compound & space group & theory & bulk modulus [GPa] \\
\hline
BeZn$_3$S$_4$ & P6$_3$mc & DFT (r2SCAN) & 82 \\
Pr$_{2}$FeAlN$_{4}$ & P2$_{1}$/m, no. 11 & DFT (r2SCAN) & 164 \\
CrF2 & P21/c & r2SCAN+U & 66 \\
Hf$_2$O & P-3m1 & DFT (PBEsol) & 189 \\
LiVS2 & P63/mmc & r2SCAN+rVV10 & 65 \\
Pt$_5$Si$_3$ & C2/m & DFT (r2SCAN) & 163 \\
Zn$_4$Cu$_4$Ni & I4/mmm & DFT (r2SCAN) & 143 \\
Fe$_2$Mn$_5$ & C2/c & DFT (r2SCAN) & 92 \\
Re$_2$W$_2$Ca$_2$NaKO$_{16}$ & P2 & DFT (r2SCAN) & 49 \\
PtLa$_2$BaO$_5$ & P4/mbm & DFT (r2SCAN) & 125 \\
PtCo$_3$ & I4/mmm & DFT (r2SCAN) & 209 \\
Bi$_2$Mg$_2$Na & C2/m & r2SCAN+rVV10 & 27 \\
Lu2Sn4O7 & P21 & DFT (r2SCAN) & 32 \\
OsCuRb$_2$O$_6$ & I4/mmm & r2SCAN+U & 70 \\
RhSm$_2$Ca$_5$ & Cmcm & DFT (PBEsol) & 27 \\
VB$_2$O$_4$ & C2/c & r2SCAN+U & 203 \\